When ScGaAl2N4 (space group Cm, monoclinic) is calculated with r2SCAN+rVV10, the effective mass of electrons is 0.30 m₀.